r2SCAN+rVV10 run on fluorinated β-Ga2O3(010) with 2.9 terminal F and 8.7 μ-F per nm², Cl atom (in Cl3Hf; bonded to Hf; one of 2 alike) of reacted HfCl4 (split into Cl3Hf (on F and Ga) and Cl (on Ga)), coverage 0.73 per nm² (remark: the surface is metastable, as it has a lower form; other products may be lower) finished: length of the Cl–Hf bond = 2.32 Å, height z (z = 0 at the top heavy atom of the adsorbate-free surface) = 2.0 Å